Calculated properties

With r2SCAN+rVV10, we obtain for Sr$_{6}$RhAu in C2/m a colour CIELAB (L*) of 80, a colour CIELAB (a*) of 3, a colour CIELAB (b*) of 8 and a colour CIELAB (C*) of 8.

With r2SCAN+rVV10, we obtain for FrRb$_{2}$At$_{3}$ in P$\bar{3}$m1 a mean electron mass of 0.29 electron masses.

With r2SCAN+rVV10, we obtain for Sr$_{2}$YScSe$_{4}$ in P2/m a wavelength (dip in reflectance) of 540 nm and a reflectance (dip in reflectance) of 6 %.

With r2SCAN, we obtain for MgRhAs in P4/nmm an interband ε2 (3 eV) of 11 and an interband ε2 (5 eV) of 9.3.